Computed values

Calculations on an O atom (bonded to 2 In and 2 Ga; to 2 In and 1 Ga without the defect; 2.37 Å from the defect) at interstitial H (charge -1; as H on metal; nearest metals In at 1.8 Å, In at 1.9 Å, Ga at 2.8 Å, Ga at 3.0 Å and Ga at 3.7 Å) in amorphous In-Ga oxide (In:Ga = 3:1) with r2SCAN (remark: such values missed their lab check; a learned potential made the glass; usually not the lowest form at this charge) yield a ¹⁷O C_Q of -1.41 MHz and an EFG tensor asymmetry of 0.50.

Calculations on an O atom (of a hydroxyl; neighbours Zn at 2.01 Å (which has 4 O), Zn at 2.12 Å (4 O), In at 2.34 Å (5 O); H at 0.972 Å; 0.97 Å from the defect) at interstitial H (charge -1; as a hydroxyl; nearest metals Zn at 2.4 Å, Zn at 2.6 Å, In at 2.7 Å, In at 2.7 Å and Zn at 2.8 Å) in a-In–Ga–Zn–O with cation ratio In:Ga:Zn = 2:1:3 with HSE06 on r2SCAN geometries (remark: such values missed their lab check; a learned potential made the glass; it may ionize in a larger cell; metals trap two of the electrons, and in HSE06 such forms are almost never as stable as charge +1; includes a lasting rearrangement of the glass) yield a ¹⁷O C_Q of -5.58 MHz and an EFG tensor asymmetry of 0.44.

With LAK on r2SCAN geometries, we obtain for an O atom (bonded to 1 In, 1 Ga and 1 Zn at 1.82 to 2.06 Å) in amorphous InGaZnO4 cooled from the melt at 270 K/ps (pristine, quenched model 3) (remark: such values missed their lab check; a learned potential made the glass) a ¹⁷O C_Q of -4.63 MHz.

With LAK on r2SCAN geometries, we obtain for an O atom (bonded to 2 In, 1 Ga and 1 Zn; 2.58 Å from the defect) at an O vacancy (charge 0; the missing O was bonded to 2 In, 1 Ga and 1 Zn; nearest metals In at 1.5 Å, In at 1.7 Å, Ga at 2.3 Å, Zn at 2.9 Å and Ga at 3.4 Å) in a-In–Ga–Zn–O with cation ratio In:Ga:Zn = 3:1:2 (remark: such values missed their lab check; a learned potential made the glass; includes a lasting rearrangement of the glass) a ¹⁷O C_Q of -2.28 MHz.

Calculations on an O atom (bonded to 2 In and 1 Ga; 2.05 Å from the defect) at interstitial H (charge -1; as a hydroxyl; nearest metals In at 2.7 Å, In at 2.8 Å, In at 2.9 Å, In at 3.0 Å and Zn at 3.1 Å) in a-In–Ga–Zn–O with cation ratio In:Ga:Zn = 3:1:1 with r2SCAN (remark: such values missed their lab check; a learned potential made the glass; metals trap two of the electrons, and in HSE06 such forms are almost never as stable as charge +1; includes a lasting rearrangement of the glass) yield a ¹⁷O C_Q of 3.94 MHz and an EFG tensor asymmetry of 0.86.

Calculations on an O atom (bonded to 1 In and 2 Ga; 3.31 Å from the defect) at an O vacancy (charge +2; the missing O was bonded to 1 In and 2 Ga; nearest metals Ga at 1.7 Å, Ga at 1.8 Å, In at 2.1 Å, Ga at 3.0 Å and Ga at 3.2 Å) in amorphous In-Ga-O with In:Ga = 1:1 with LAK on r2SCAN geometries (remark: such values missed their lab check; a learned potential made the glass) yield a ¹⁷O C_Q of 5.20 MHz.

With HSE06 on r2SCAN geometries, we obtain for an O atom (bonded to 3 In; 3.97 Å from the defect) at interstitial H (charge +1; as a hydroxyl; nearest metals Ga at 2.4 Å, In at 2.4 Å, Ga at 2.6 Å, Ga at 2.6 Å and In at 2.8 Å) in amorphous In-Ga-O with In:Ga = 2:1 (remark: such values missed their lab check; a learned potential made the glass; includes a lasting rearrangement of the glass) a ¹⁷O C_Q of -3.83 MHz.

With r2SCAN, we obtain for an O atom (bonded to 1 Ga and 2 Zn; 3.50 Å from the defect) at interstitial H (charge -1; as a hydroxyl; nearest metals Zn at 2.4 Å, Zn at 2.5 Å, Ga at 2.8 Å, Ga at 2.9 Å and Zn at 2.9 Å) in a-In–Ga–Zn–O with cation ratio In:Ga:Zn = 1:3:6 (remark: such values missed their lab check; a learned potential made the glass; it may ionize in a larger cell; metals trap two of the electrons, and in HSE06 such forms are almost never as stable as charge +1) a ¹⁷O C_Q of 4.96 MHz and an EFG tensor asymmetry of 0.41.

Calculations on an O atom (bonded to 1 In, 2 Ga and 1 Zn at 1.90 to 2.28 Å) in a-In–Ga–Zn–O with cation ratio In:Ga:Zn = 4:2:3 (pristine, quenched model 1) with LAK on r2SCAN geometries (remark: such values missed their lab check; a learned potential made the glass) yield a ¹⁷O C_Q of 1.89 MHz.

With r2SCAN, we obtain for an O atom (bonded to 1 In, 1 Ga and 1 Zn; 2.69 Å from the defect) at interstitial H (charge -1; as H on metal; nearest metals Zn at 1.7 Å, In at 2.0 Å, Ga at 2.7 Å, In at 3.2 Å and In at 3.3 Å) in a-In–Ga–Zn–O with cation ratio In:Ga:Zn = 2:1:1 (remark: such values missed their lab check; a learned potential made the glass; usually not the lowest form at this charge) a ¹⁷O C_Q of 5.88 MHz and an EFG tensor asymmetry of 0.66.

With r2SCAN, we obtain for an O atom (bonded to 4 Ga at 1.87 to 2.09 Å) in amorphous In-Ga-O with In:Ga = 1:5 (pristine, quenched model 2) (remark: such values missed their lab check; a learned potential made the glass) a ¹⁷O C_Q of 2.35 MHz and an EFG tensor asymmetry of 0.71.

With LAK on r2SCAN geometries, we obtain for an O atom (bonded to 1 In and 2 Ga; to 2 In and 2 Ga without the defect; 3.92 Å from the defect) at an O vacancy (charge +2; the missing O was bonded to 1 In and 2 Ga; nearest metals Ga at 1.7 Å, Ga at 1.9 Å, In at 2.2 Å, In at 3.2 Å and Ga at 3.5 Å) in amorphous In-Ga-O with In:Ga = 1:2 (remark: such values missed their lab check; a learned potential made the glass) a ¹⁷O C_Q of 4.41 MHz.

Calculations on an O atom (bonded to 2 In and 2 Zn; 3.01 Å from the defect) at an O vacancy (charge +2; the missing O was bonded to 3 In and 2 Zn; nearest metals Zn at 2.2 Å, In at 2.4 Å, In at 2.4 Å, Zn at 2.4 Å and In at 2.6 Å) in amorphous In-Zn-O with In:Zn = 1:2 with HSE06 on r2SCAN geometries (remark: such values missed their lab check; a learned potential made the glass) yield a ¹⁷O C_Q of 1.78 MHz.

With LAK on r2SCAN geometries, we obtain for an O atom (bonded to 1 Ga and 2 Zn at 1.82 to 1.94 Å) in a-In–Ga–Zn–O with cation ratio In:Ga:Zn = 2:2:1 (pristine, quenched model 7) (remark: such values missed their lab check; a learned potential made the glass) a ¹⁷O C_Q of 4.27 MHz.

Calculations on an O atom (bonded to 3 In; 1.71 Å from the defect) at interstitial H (charge +1; as a hydroxyl; nearest metals In at 2.6 Å, In at 2.7 Å, In at 2.8 Å, In at 2.9 Å and In at 3.1 Å) in In2O3 in the amorphous state with LAK on r2SCAN geometries (remark: such values missed their lab check; a learned potential made the glass) yield a ¹⁷O C_Q of 2.78 MHz.

With LAK on r2SCAN geometries, we obtain for an O atom (bonded to 1 In, 1 Ga and 2 Zn; 3.09 Å from the defect) at interstitial H (charge +1; as a hydroxyl; nearest metals Zn at 2.3 Å, In at 2.6 Å, Ga at 2.7 Å, In at 2.7 Å and In at 2.9 Å) in a-In–Ga–Zn–O with cation ratio In:Ga:Zn = 4:1:1 (remark: such values missed their lab check; a learned potential made the glass; includes a lasting rearrangement of the glass) a ¹⁷O C_Q of -2.41 MHz.

With HSE06 on r2SCAN geometries, we obtain for an O atom (bonded to 3 Ga; 2.99 Å from the defect) at an O vacancy holding one H (charge +1; as H on metal; the missing O was bonded to 3 Ga; nearest metals Ga at 1.8 Å, Ga at 2.0 Å, Ga at 2.0 Å, Zn at 3.2 Å and Ga at 3.4 Å) in amorphous Ga-Zn-O with Ga:Zn = 5:1 (remark: such values missed their lab check; a learned potential made the glass; includes a lasting rearrangement of the glass) a ¹⁷O C_Q of 2.83 MHz.

Calculations on an O atom (bonded to 1 In and 3 Zn; 2.78 Å from the defect) at an O vacancy holding one H (charge -1; as H on metal; the missing O was bonded to 3 In and 1 Zn; nearest metals In at 1.7 Å, In at 2.3 Å, In at 2.5 Å, In at 2.5 Å and Zn at 3.5 Å) in amorphous In-Zn-O with In:Zn = 1:1 with HSE06 on r2SCAN geometries (remark: such values missed their lab check; a learned potential made the glass; it may ionize in a larger cell; metals trap two of the electrons, and in HSE06 such forms are almost never as stable as charge +1) yield a ¹⁷O C_Q of -1.87 MHz.

With HSE06 on r2SCAN geometries, we obtain for an O atom (bonded to 3 In and 1 Zn; 3.63 Å from the defect) at interstitial H (charge +1; as a hydroxyl; nearest metals Zn at 2.3 Å, In at 2.6 Å, In at 2.7 Å, In at 2.8 Å and In at 2.8 Å) in amorphous In-Zn-O with In:Zn = 2:1 (remark: such values missed their lab check; a learned potential made the glass) a ¹⁷O C_Q of 4.05 MHz.

With r2SCAN, we obtain for an O atom (bonded to 2 Ga and 1 Zn at 1.83 to 2.09 Å) in a-In–Ga–Zn–O with cation ratio In:Ga:Zn = 1:2:1 (pristine, quenched model 2) (remark: such values missed their lab check; a learned potential made the glass) a ¹⁷O C_Q of 4.05 MHz and an EFG tensor asymmetry of 0.38.

Calculations on an O atom (bonded to 1 In and 2 Zn; 3.34 Å from the defect) at an O vacancy holding one H (charge -1; as H on metal; the missing O was bonded to 1 Ga and 2 Zn; nearest metals In at 1.6 Å, In at 1.8 Å, Zn at 1.9 Å, Zn at 3.5 Å and In at 3.6 Å) in a-In–Ga–Zn–O with cation ratio In:Ga:Zn = 5:1:3 with LAK on r2SCAN geometries (remark: such values missed their lab check; a learned potential made the glass; it may ionize in a larger cell; metals trap two of the electrons, and in HSE06 such forms are almost never as stable as charge +1) yield a ¹⁷O C_Q of 2.53 MHz.

With LAK on r2SCAN geometries, we obtain for an O atom (bonded to 1 In and 3 Zn; to 1 In and 4 Zn without the defect; 3.40 Å from the defect) at interstitial H (charge +1; as a hydroxyl; nearest metals Zn at 2.3 Å, Zn at 2.3 Å, Zn at 2.5 Å, Zn at 2.5 Å and In at 2.6 Å) in amorphous In-Zn-O with In:Zn = 1:3 (remark: such values missed their lab check; a learned potential made the glass) a ¹⁷O C_Q of -2.14 MHz.

With r2SCAN, we obtain for an O atom (bonded to 1 Ga and 3 Zn; to 2 Ga and 1 Zn without the defect; 2.66 Å from the defect) at an O vacancy (charge +2; the missing O was bonded to 2 Ga and 2 Zn; nearest metals Zn at 1.6 Å, Zn at 2.1 Å, Ga at 2.4 Å, Ga at 2.9 Å and Zn at 3.1 Å) in amorphous Ga-Zn-O with Ga:Zn = 1:2 (remark: such values missed their lab check; a learned potential made the glass; includes a lasting rearrangement of the glass) a ¹⁷O C_Q of 2.49 MHz and an EFG tensor asymmetry of 0.41.

Calculations on an O atom (bonded to 1 In and 3 Zn at 1.97 to 2.21 Å) in amorphous In-Ga-Zn oxide (In:Ga:Zn = 1:1:4) (defect-free, quenched sample 2) with r2SCAN (remark: such values missed their lab check; a learned potential made the glass) yield a ¹⁷O C_Q of -2.38 MHz and an EFG tensor asymmetry of 0.39.

Calculations on an O atom (bonded to 2 Ga and 1 Zn; 3.56 Å from the defect) at interstitial H (charge -1; as H on metal; nearest metals Ga at 1.6 Å, Ga at 2.2 Å, Ga at 3.0 Å, Zn at 3.1 Å and Zn at 3.3 Å) in amorphous Ga-Zn oxide (Ga:Zn = 1:1) with HSE06 on r2SCAN geometries (remark: such values missed their lab check; a learned potential made the glass; usually not the lowest form at this charge) yield a ¹⁷O C_Q of 5.52 MHz.

Calculations on an O atom (bonded to 2 In and 1 Zn; to 3 In and 1 Zn without the defect; 1.85 Å from the defect) at interstitial H (charge -1; as a hydroxyl; nearest metals In at 2.6 Å, Zn at 2.6 Å, In at 2.7 Å, In at 2.8 Å and Zn at 2.9 Å) in amorphous In-Ga-Zn oxide (In:Ga:Zn = 10:1:1) with LAK on r2SCAN geometries (remark: such values missed their lab check; a learned potential made the glass; it may ionize in a larger cell; metals trap two of the electrons, and in HSE06 such forms are almost never as stable as charge +1) yield a ¹⁷O C_Q of 3.58 MHz.